{"compound": "bare Ru(10-10) substrate", "system": "ordered monolayer of the thiol C12H26S (R-SH → RS* + ½ H2, R = dodecyl), 4.36 molecules per nm², 1 per cell", "method": "rev-vdW-DF2", "remark": "this kind of calculation missed its lab check", "film thickness from the topmost atom of the uncoated substrate to the topmost atom of the monolayer, ignoring hydrogen [Å]": 13.5}
{"compound": "CH3CH2I* → CH3CHI* + H* on Mo(110) precovered with 10.7 O/nm²", "system": "1.12 nm² cell", "method": "harmonic transition-state theory on r2SCAN+rVV10//rev-vdW-DF2", "remark": "the same calculation in rev-vdW-DF2 missed its lab check on clean surfaces' barriers; the layer rearranges into a higher form than its reference, and a lower one may exist; an adsorbed state may be short-lived; the layer rearranges into a lower form than its reference; the layer has a lower arrangement that the search missed; further bonds break past the saddle", "300 °C reverse rate constant per site at unit coverages, log10(k/s⁻¹)": 4.9}